DFT results

Within DFT (r2SCAN), TaNiPtCu in I-4m2 (remark: metallic, and in good metals electrons carry most of the heat) is found to have a K/G of 3.35, a longitudinal acoustic velocity of 4.71 km s⁻¹, a transverse elastic wave velocity v$_{t}$ of 2.18 km s⁻¹, a mean sound velocity v$_{m}$ of 2.45 km s⁻¹, a θ$_{D}$ of 306 K and a minimum lattice thermal conductivity of 0.89 W/(m K).